DFT results

Compound, Case, Functional, Remark, (-1/+1) defect level below the bottom of the conduction band [eV], "Position of the +1/-1 charge-state transition below the conduction band bottom, once each charge state has taken any downhill hop [eV]"
H interstitial in amorphous In-La-O (In:La = 5:1), mean over sites, HISS, "a learned potential made the glass; not checked against measurements; some of its traps are shallow in r2SCAN, and may ionise in a larger cell", -0.39, -0.39